{"formula": "the reaction H2O* + F* → HF* + OH* on Mo(321)", "xc": "harmonic transition-state theory on r2SCAN+rVV10//rev-vdW-DF2", "remark": "the same calculation in rev-vdW-DF2 missed its lab check on barriers", "log10 of the forward rate constant in s⁻¹ (200 °C, per site at unit coverages)": 5.9, "log10 of the forward rate constant in s⁻¹ (300 °C, per site at unit coverages)": 7.0, "log10 of the forward rate constant in s⁻¹ (400 °C, per site at unit coverages)": 7.7, "log10 of the backward rate constant in s⁻¹ (300 °C, per site at unit coverages)": 10.4}
{"formula": "Cl-transfer step from adsorbed RuCl(CO)₂ to the Ru(0001) surface, RuCl(CO)₂* → Ru(CO)₂* + Cl*", "xc": "harmonic transition-state theory on r2SCAN+rVV10//rev-vdW-DF2", "remark": "the same calculation in rev-vdW-DF2 missed its lab check on barriers", "log10 of the forward rate constant in s⁻¹ (200 °C)": 11.8, "log10 of the forward rate constant in s⁻¹ (300 °C)": 11.9, "log10 of the forward rate constant in s⁻¹ (400 °C)": 12.0, "log10 of the backward rate constant in s⁻¹ (300 °C, per site at unit coverages)": 7.4}